Calculated properties

Within HSE06 on r2SCAN+rVV10 geometries, a free-standing (100) film of 8 cation layers cut from monoclinic (P21/c) HfO2 (bare) (remark: this method missed its lab check; the k-mesh can miss a band edge) is found to have an ionisation energy (from the bulk band edge, mean of both faces) of 8.67 eV.
a t-ZrO2 (001) slab in vacuum (P42/nmc, 6 cation layers) (hkl in the 3.6 × 3.6 × 5.2 Å cell setting, O → 2 F substitution at a coverage of 2 per 26 Å² on each surface) was studied in r2SCAN+rVV10 (remark: not checked against measurements; it may have no barrier to the lower form; only metastable; the k-mesh can miss a band edge), where its ionisation energy (face with the higher vacuum level) equals 8.39 eV, its ionisation energy (face with the lower vacuum level) equals 8.36 eV, its electron affinity (face with the higher vacuum level) equals 3.94 eV, its electron affinity (face with the lower vacuum level) equals 3.91 eV and its calculated band gap (counting any surface states) equals 4.5 eV.
a freestanding (010)-oriented Hf0.5Zr0.5O2 thin film 8 cation layers thick, cut from the ferroelectric orthorhombic Pca2_1 phase (polarized along c, alternating planes of hafnium and zirconium, 2 oxygen per 27 Å² of each face exchanged for 2 fluorine apiece) was studied in one-shot HSE06 on r2SCAN+rVV10 orbitals and geometries (remark: not checked against measurements; the k-mesh can miss a band edge), where its ionisation energy (mean of both faces) equals 8.47 eV, its electron affinity (mean of both faces) equals 2.78 eV and its calculated band gap (counting any surface states) equals 5.7 eV.